First-principles data

[optB88-vdW] LiPtGa [P63/mmc]: volume = 15.0 Å³ per atom